According to r²SCAN+rVV10, Hg3CrSe2F6 (P-3m1) has a computed minimum vertical gap between the valence and conduction bands of 0.68 eV.